1. epsilon-Cu15Si4: DFT-r2SCAN theoretical bandgap energy 0.0 eV
2. GdCo2In in Pmma, orthorhombic: r²SCAN+DMFT at 600 K with a fixed double counting change in resistivity ρ on lowering the assumed scattering rate from Γ to Γ/10 43 %, electronic contribution to the thermal conductivity of the paramagnetic phase at 600 K (DMFT) 18.8 W m⁻¹ K⁻¹
3. Ba3GaN3 in P6_3/m, hexagonal: DFT-r2SCAN (remark: without LO-TO splitting) maximum zone-center phonon frequency (no LO-TO splitting) 575 cm^-1
4. (221) Fe3Ge surface in Pm-3m, cubic: DFT-r2SCAN E_surf 2.0 J/m2
5. YPS in Pnma, orthorhombic: r²SCAN+rVV10 density 4.25 g/cc, E_hull (compound itself excluded from the hull) -61 meV per atom, crystal binding energy relative to isolated atoms 5.50 eV atom⁻¹
6. ZrNF in P2_1/c, monoclinic: DFT-r2SCAN average volume per atom 13 Å³/atom
7. LaNi3Rh2 in Cmmm, orthorhombic: DFT-r2SCAN average volume per atom 15 Å³/atom
8. (103) Ta5Mn3 surface in P4/mmm, tetragonal, spin polarization neglected: DFT-r2SCAN E_surf 3.1 J/m2
9. V3N2 in R-3c: linear response in PBEsol electron-phonon coupling strength 0.59
10. ZnSb2O6 in P42/mnm, temperature: 300: DFT-r2SCAN max. principal κL (300 K, BTE, r2SCAN) 20.14 W m⁻¹ K⁻¹, κL (avg., isotopically pure, 300 K, r2SCAN-BTE) 19.91 W m⁻¹ K⁻¹, four-phonon contribution to the total scattering rate of heat-carrying phonons at 300 K (BTE, r2SCAN) 5.5 %, Λ50 at 300 K (phonon BTE, r2SCAN) 68.6 nm, κL along a at 300 K (BTE, r2SCAN) 19.08 W m⁻¹ K⁻¹, lattice contribution to the thermal conductivity along b at 300 K (Boltzmann transport, r2SCAN meta-GGA) 19.08 W m⁻¹ K⁻¹
11. SrCu2O3 in Cmmm, orthorhombic: r²SCAN+U bulk modulus 108 GPa
12. MgZn2Te3 in Cc, monoclinic: DFT-HSE06 birefringence Δn (λ = 248 nm, HSE06 bands) 0.066, 248 nm refractive index calculated with the HSE06 hybrid functional 3.61